DFT results

Compound & Symmetry & Case & Method & Remark & ΔE$_{f}$ [eV] \\
\hline
In5GaP6 & Cm & neutral In vacancy (site 3 of 5), 36-atom cell, from the pure elements & PBEsol+D3(BJ) & doubtful: it includes the strain energy of another functional's geometry & 4.65 \\
Cu$_{2}$ZrSSeTe & P$\bar{1}$ & neutral Cu on the S site, 24-atom cell, from the pure elements & DFT (r2SCAN) & - & 4.39 \\
LaY2Al9 & C2/m & neutral Y-on-Al antisite (site 1 of 3), 36-atom cell, from the pure elements & DFT (r2SCAN) & - & 1.92 \\
Mg$_{4}$In$_{5}$Ga & P$\bar{1}$ & neutral In on the Mg site (next to 1 Ga, 8 In and 3 Mg), 30-atom cell, from the pure elements & DFT (r2SCAN) & - & 0.33 \\
Au$_{4}$In$_{4}$Sn$_{3}$Sb & P1 & neutral Sb on the In site (next to 4 Au, 3 In and 3 Sn), 36-atom cell, from the pure elements & DFT (PBEsol) & - & 0.51 \\
Zr$_{8}$NO$_{3}$ & C2/m & neutral C in an interstitial position, 36-atom cell, from the pure elements & SevenNet-l3i5 (machine-learned potential) & - & -0.80 \\
Hf$_{6}$CuAs$_{2}$ & P31m & neutral Hf vacancy (11-fold site), 27-atom cell, from the pure elements & MACE-MPA-0 (machine-learned potential) & - & 2.25 \\
Ge5Si2C & Cm & neutral Li interstitial, 32-atom cell, from the pure elements & GAM & doubtful: it includes the strain energy of another functional's geometry & 0.93 \\
Sc$_{4}$O & Pm$\bar{3}$m & neutral O self-interstitial, 35-atom cell, O-rich & DFT (PBEsol) & - & -6.27 \\
USbTe & P4/nmm & neutral Te vacancy, 24-atom cell, from the pure elements & DFT (PBEsol) & - & 3.81 \\
InGa5Al2N8 & P-4m2 & neutral N vacancy (next to 1 Al, 2 Ga and 1 In), 32-atom cell, from the pure elements & DFT (LDA) & doubtful: it includes the strain energy of another functional's geometry & 3.96 \\
Zr$_{2}$AuC & P6$_{3}$/mmc & neutral C vacancy, 32-atom cell, from the pure elements & OFR2 & doubtful: it includes the strain energy of another functional's geometry & 2.55 \\
Ni4AuAl3 & P4/mmm & neutral Au vacancy, 32-atom cell, from the pure elements & DFT (PBEsol) & - & 1.97 \\
Zr$_{2}$VS$_{4}$Te$_{2}$ & Cm & neutral Li in an interstitial position, 27-atom cell, from the pure elements & rVV10 & - & -2.19 \\
Ba$_{2}$CaBiO$_{6}$ & R$\bar{3}$ & neutral O vacancy, 30-atom cell, from the pure elements & WC & doubtful: it includes the strain energy of another functional's geometry & -0.42 \\
LaPtSb & P6$_{3}$mc & neutral La vacancy, 24-atom cell, from the pure elements & OFR2 & doubtful: the cell isn't fully relaxed & 4.63 \\